Simulation summary

PtSe [P42/mmc] by AMSET (on r2SCAN's bands) => mobility of electrons in the cell 98.4 cm²/(V s), mobility of holes in the cell 93.3 cm²/(V s)
MnAl6 [Cmcm], (221) surface by r2SCAN meta-GGA => surface energy 1.3 J/m²
iron diboride (FeB2) [Pnma], (210) surface, no spin by r2SCAN meta-GGA => work function 4.6 eV
calcium hexafluorophosphate (Ca(PF6)2) [P-4m2] by r2SCAN+rVV10 => net moment 0.0 μB per atom
Ti2Zr3Si3 [P63/mcm] by r2SCAN meta-GGA => energy of formation -0.9 eV per atom
CdLi2O2 [P-3m1] by r2SCAN meta-GGA => energy of formation -1.7 eV per atom
Ga2Mg3Se6 [R3] by r2SCAN+rVV10 => shear modulus 17 GPa, Young's modulus 44 GPa
Ag2MgSnS4 [P-42m] by the RPA on formation and cohesion (on r2SCAN's orbitals) => cohesive energy by the RPA 3.30 eV per atom
F [Cmce] by evGW0 from r2SCAN => least direct gap by evGW0 11.33 eV
In2Ti5Sb [I4/mcm] by r2SCAN+rVV10 => net moment 0.0 μB per atom
erbium tantalate (ErTaO4) [C2/c] by r2SCAN meta-GGA => shear modulus 81 GPa, Young's modulus 209 GPa
Pt4V(121) surface [I4/m] by r2SCAN meta-GGA => work function 5.3 eV